DFT results

Ta2W3CN4 (P3m1, no. 156) by DFT-PBEsol => lowest optical phonon at the zone centre (negative if imaginary) 74.91 cm⁻¹, resistivity from phonons at 300 K (in the basal plane) 37.72 μΩ cm, resistivity from phonons at 300 K (along c) 68.58 μΩ cm, electron-phonon coupling constant λ 0.839, electrons' mean free path at 300 K 3.606 nm
Mg2Ge (P4/nmm) by vdW-DF3-opt2 => volume 20.4 Å³ per atom